First-principles data

Calculations on gaseous Fe(CO)3(py)⁻ (doublet, anion of: tricarbonyl(pyridine)iron) with ωB97M-V//ωB97X-D3(BJ) (remark: spin-contaminated) yield a change in electronic energy from doublet to quartet of 0.28 eV. Calculations on a pair made of a zinc monovacancy and a cadmium-on-zinc substitution in wurtzite ZnO in #186 (most stable configuration on the diffusion path) with PBEsol (remark: a rival form or path lies close; not checked against measurements) yield a relaxation volume ΔV_rel of the -2 charge state, Fermi energy at the valence band edge of 6.2 Å^3 and a defect relaxation volume in charge state -2 at E_F = E_CBM of 3.1 Å^3. With r2SCAN+rVV10, we obtain for the reaction H2O(g) + H* → OH* + H2(g) (exchange with a surface group; the molecule's H atom bonds to the surface group's H atom, and the rest of the molecule stays on the surface) at a surface Al atom on H-passivated AlN(0001) (H on 3 of every 4 surface atoms, 1.00 nm² slab cell) (remark: not checked against measurements) an adsorption energy before reaction (negative if bound) of -2.21 eV, a reaction energy with both reactants and products at infinite separation of -1.79 eV, an energy change from separated reactants to products still adsorbed on the surface of -1.85 eV and a product desorption energy of 0.06 eV. With RPBE//rev-vdW-DF2, we obtain for CH3CCH* dissociating to CH3CC* + H* on Al/Cu-terminated θ-CuAl2(101) an activation energy (E_a) relative to the adsorbed reactant state of 1.78 eV and a transition-state energy referenced to the vapour-phase reactant of 0.57 eV. Calculations on a surface Ge atom (bonded to H and 2 Ge, and to O of the adsorbate; level with the adsorbate-free surface's top heavy atom) beside reacted MoO2Cl2 (inserted into a surface Ge-Ge bond) on H–Ge(100)(2×1) with one Ge–H bond per dimer atom (surface coverage 0.78 nm⁻²) with HSE06 ΔSCF on r2SCAN+rVV10 geometries (remark: its lab check passed, but had no case like this; a 3p hole stands in for the 3d one; other products may be lower) yield an E_B(Ge 3d5/2) (adsorbate-free surface E_vac = 0, calibrated to one experimental line) of 34.73 eV and a Ge 3d5/2 binding energy shift relative to the substrate peak of 1.02 eV. Calculations on an ordered monolayer of the phosphonic acid C10H6F17O3P (R-PO(OH)2 → RPO3H* + H*, R = 1H,1H,2H,2H-perfluorodecyl, H* on a surface anion) on clean h-La2O3(0001) surface (2-molecule cell, 2.99 molecules/nm²) with rev-vdW-DF2 (remark: protons moved, so the layer isn't quite the equation's product; includes a rearrangement of the surface) yield a no. of gauche bonds in tails of 0 per cell, an average number of bonds to the surface of 7 per molecule and a mean O_ads–La_surf bond length of 2.72 Å. With r2SCAN+rVV10//rev-vdW-DF2, we obtain for scission of surface-bound Rh(CH2CHCH2)(CO)2 into surface-bound Rh(CH2CHCH2)(CO) and CO on Rh(100) (remark: this method puts whole depositions too far uphill) a ΔE of reaction with adsorbates at infinite separation of -0.26 eV. With PBEsol on HSE06 geometries, we obtain for a pair made of a native carbon interstitial and a vanadium-on-silicon substitution in 4H-SiC (4H polytype, charge +1, spin 1, on the quasi-cubic site of Si, about C3v symmetry, nucleus: C with 4 Si at 1.85 to 1.89 Å, 3.89 Å from the atom with the most spin, mean of 6 alike) (remark: the ground state is unsure) an A_iso(¹³C) of 3.71 MHz, an anisotropic ¹³C HFC A_aniso (A∥ = A_iso + 2A_aniso) of 0.85 MHz and an atomic spin population (Voronoi partitioning) of 0.014 electrons. With r2SCAN on HSE06 geometries, we obtain for a rhodium-on-hafnium substitution in monoclinic HfO2 (charge -2, spin 1/2, about C1 symmetry, nucleus: Rh with 5 O at 2.02 to 2.20 Å, part of the defect and with the most spin) (remark: transition-metal guests' couplings missed their lab check; the orbital term is left out, and may be large) a ¹⁰³Rh isotropic hyperfine parameter a of 55.9 MHz and an anisotropic ¹⁰³Rh hyperfine constant b (A∥ = a + 2b) of -22.5 MHz. Calculations on a C atom (in C2H6ClSi; bonded to 3 H and Si; C-Si 1.83 Å) of reacted SiMe2Cl2 (split into C2H6ClSi (on O) and Cl (on Al)) on bare (0001) surface of α-Al2O3 (surface coverage 0.73 nm⁻²) with HSE06 ΔSCF on r2SCAN+rVV10 geometries (remark: not checked against measurements; other products may be lower) yield a core-level C 1s binding-energy shift (relative to C bonded to 3 H and Si in gaseous SiMe2Cl2) of -1.97 eV. With r2SCAN, we obtain for Sr- and Mo-codoped o-HfO2 (Pca2₁), Sr at 6.25% and Mo at 6.25% of the cation sublattice (stress-free, one Hf28Sr2Mo2O64 SQS, monodomain, 1 = long axis, 3 = polarization direction with fluorite as the nonpolar reference) (remark: not checked against measurements) an elastic tensor component C44 of 83 GPa, an elastic tensor component C55 of 69 GPa and an elastic tensor component C66 of 109 GPa. Calculations on an H atom (neighbours In at 1.80 Å (which has 5 O); nearest O at 2.62 and 2.85 Å) at an O vacancy holding one H (charge +1; as H on metal; the missing O was bonded to 4 In; nearest metals In at 2.0 Å, In at 2.4 Å, In at 2.5 Å, In at 2.6 Å and In at 3.4 Å) in a-In2O3 with LAK on r2SCAN geometries (remark: such values missed their lab check, which had only other elements; a learned potential made the glass) yield a ²H QCC (C_Q) of 0.053 MHz and an electric field gradient asymmetry parameter of 0.09. With HISS, we obtain for a single F-for-O substitution in an amorphous InGaZnO4 model obtained by cooling at 3 K ps⁻¹ (remark: a learned potential made the glass; not checked against measurements; a lower hop is often missed; one hop doesn't show how mobile it is) a σ(E_a) over sites, lowest single hop of F, q = +1 of 0.77 eV. With ωB97X-D3(BJ), we obtain for the pre-reactive complex for the oxidative addition reaction RhCl3 + PH3 → RhH(PH2)Cl3 in the gas phase (spin multiplicity 1) a d(P–H) for the bond broken by the reaction of 1.41 Å, a MBO of the P–H bond that breaks in the reaction of 0.93, a Rh-P internuclear distance for the bond formed in going from reactants to products of 2.14 Å, a Mayer bond order of the new Rh–P bond made by the reaction of 1.13, a Rh-H internuclear distance for the bond formed in going from reactants to products of 2.98 Å and a Mayer bond order of the new Rh–H bond made by the reaction of 0.02. With HSE06, we obtain for vacant O site near the boundary between non-crystalline Y2O3 and non-crystalline SiO2 (at a depth of 4.3 Å in amorphous SiO2 from interface 1, 2-fold coordinated by Si, E_F = E_VBM of a-Y2O3, relative to molecular O2) (remark: one site in one model; not checked against measurements) an E^f (q = +1) of 4.92 eV and an E^f (q = 0) of 5.42 eV. With r2SCAN, we obtain for an added cobalt atom in amorphous SiOₓ at x = 1.5 (q = +1, average of the lowest-energy sites of the cells) (remark: the glass is a bond-switching model) a spin moment of the whole cell (N↑ − N↓) of 1 μ_B.